gas-phase dissociative ionization e⁻ + La(NH2)(NEtMe)2 → La(NH2)(NEtMe)⁺ + NEtMe + 2 e⁻ by ωB97M-V//ωB97X-D3(BJ) (remark: not checked against measurements) → thermochemical threshold E_th(0 K) 8.07 eV
single Co adatom at a densely packed step edge of Ni(100) by transition-state theory on RPBE (remark: the same calculation in r2SCAN+rVV10 missed its lab check on barriers; the prefactor is assumed, and may be tenfold off) → step-down rate per path via exchange with a step-edge atom at 25 °C 3.6 s⁻¹, step-down rate per path via exchange with a step-edge atom at 100 °C 970 s⁻¹, step-down rate per path via exchange with a step-edge atom at 250 °C 580000 s⁻¹, step-down rate per path via exchange with a step-edge atom at 400 °C 2e+07 s⁻¹
reaction Ir(CH2CHCHCH2)(Cp)* → Ir(cyclo[CCHCHCHCH])(CH2CHCHCH2)* + H* on Ir(111) precovered with 5.6 NH per nm², supercell area of 1.61 nm² by RPBE//rev-vdW-DF2 (remark: the layer has a lower arrangement that the search missed; counts from the reactant's rearranged layer; the top may be too high, as its layer is in a higher form than the reactant's; the search may have missed a lower arrangement of the layer; it binds differently on the clean surface) → TS energy shift, covered minus clean surface, gas-referenced 0.39 eV
a-Si3N4 (4.3 F nm⁻², 4.3 NH nm⁻²), etch step (*N)2SiF2 + H(g) → (*N)SiF2• + *NH (H• breaking the Si-N back bond, from the N side; once the site has reacted with 1 HF), before its 1.74 Å bond breaks, one Si at the site has bonded neighbors F at 1.58, 1.58 Å and N at 1.72, 1.74 Å, simulation cell area 1.16 nm² by rev-vdW-DF2//r2SCAN+rVV10 (remark: not checked against measurements; its edge-sharing tetrahedra may be unusually reactive; one patch of a glass that a learned potential made; one site of one small amorphous model; the surface is metastable, as it has a lower form) → E_rxn (product minus isolated reactants) -0.51 eV
zinc blende GaN co-doped with 4.17% Ca and 4.17% Sn on the cation sites, fully relaxed, single Ga44Ca2Sn2N48 SQS by r2SCAN (remark: not checked against measurements) → relative energy (wurtzite phase = 0) 28.8 meV per formula unit
borosilicate glass with four B to 15 Si (modelled as Si30B8O72), reaction Si-O + H2 → Si-H + H-O of one molecule with one Si-O bond, at one 1.63 Å bond picked for a low transition state and for a low product, with the attacked Si bonded to 4 O, and the leaving O to 1 B and 1 Si at an angle of 137° to the bond by PBE0-D3(BJ) on r2SCAN+rVV10 geometries (remark: the glass is a bond-switching model) → theoretical E_g(Γ) before the molecule arrives 8.28 eV, theoretical band gap E_g of the simulation cell (Γ point, pre-reactive complex) 8.31 eV, theoretical supercell bandgap at the Γ point in the transition state 8.05 eV, theoretical HOMO–LUMO gap of the product cell at Γ 8.39 eV
TaAs [I4_1md], unsupported 0.59-nm-thick nanosheet with (001) faces, made, 4 atomic planes, different top and bottom terminations (top: Ta), ordered array of 8.4 O adatoms per nm² on the upper surface, at 300 K, current flow in the poorer-conducting in-plane ⟨100⟩ direction by PBEsol + non-self-consistent spin-orbit coupling on rescaled r2SCAN geometries (remark: not checked against measurements) → G_ball/W (ΔE_F = -0.2 eV) 3.37 G₀/nm, G_ball/W (ΔE_F = -0.1 eV) 3.11 G₀/nm, G_ball/W (ΔE_F = +0.1 eV) 3.04 G₀/nm, G_ball/W (ΔE_F = +0.2 eV) 3.16 G₀/nm
bilayer of H-MoSeTe (Se-Mo-Te from the bottom) on H-MoSeTe (Te-Mo-Se from the bottom) in AbA BcB stacking, stacking listed bottom to top, anions in uppercase by HSE06 on r2SCAN+rVV10 geometries (remark: not checked against measurements) → theoretical energy gap 1.1 eV